Crystal, Symmetry, System, Functional, Remark, Result
Ag₂PtY, I4/mmm, -, r²SCAN+SOC, -, D(E) averaged from about 0.2 eV below to about 0.2 eV above EF 0.312 states/eV per atom; Fermi-surface average of vF 6.150 10⁵ m/s
terbium sesquioxide, P-3m1, "(0001)-oriented surface, 17.3 Å film", DFT-PBEsol, -, D(E) averaged from about 0.2 eV below to about 0.2 eV above EF 2.641 states/eV per atom; spin polarisation near the Fermi level -100 %; maximum atom-resolved spin moment 5.820 Bohr magnetons
AlAu₆Pd₂, -, "(100) surface slab, about 14 Å thick (on the ordered crystal's own axes)", HISS+SOC, -, D(E) averaged from about 0.2 eV below to about 0.2 eV above EF 0.261 states/eV per atom
Sn₂Si₃C₂Ge₃, I-4m2, "(100)-oriented surface, 3.7 Å film", DFT-PBEsol, doubtful, D(E) averaged from about 0.2 eV below to about 0.2 eV above EF 0.348 states/eV per atom
WPt3, Pmmn, "(100) surface, 9.1 Å film", optB88-vdW, -, D(E) averaged from about 0.2 eV below to about 0.2 eV above EF 0.783 states/eV per atom
LaCaSe₂, I4₁/amd, "(001)-oriented surface, 8.9 Å film", r²SCAN+SOC, "doubtful: the k-mesh, or the interpolation on it, may be too coarse", D(E) averaged from about 0.2 eV below to about 0.2 eV above EF 0.310 states/eV per atom
Ni₃RhSi₂, Pmc2₁, "(110)-oriented surface, 9.6 Å film", DFT-PBEsol, -, D(E) averaged from about 0.2 eV below to about 0.2 eV above EF 0.562 states/eV per atom
ScTe2, Immm, "(100) surface, 11.7 Å film", BEEF-vdW, doubtful, D(E) averaged from about 0.2 eV below to about 0.2 eV above EF 0.430 states/eV per atom
AlV₅, Cmmm, "(100)-oriented surface, 6.4 Å film", DFT-PBEsol, -, D(E) averaged from about 0.2 eV below to about 0.2 eV above EF 1.220 states/eV per atom
NiTaB, Cmcm, "(001)-oriented surface, 9.1 Å film", r²SCAN+rVV10, doubtful, D(E) averaged from about 0.2 eV below to about 0.2 eV above EF 0.597 states/eV per atom
Zn₅AuPd₄, P4/mmm, "(110)-oriented surface, 6.1 Å film", optB88-vdW, doubtful, D(E) averaged from about 0.2 eV below to about 0.2 eV above EF 0.301 states/eV per atom
GaZnAu₄Sc₂, R-3m, "(11-20)-oriented surface, 6.9 Å film", DFT-PBEsol, doubtful, D(E) averaged from about 0.2 eV below to about 0.2 eV above EF 0.484 states/eV per atom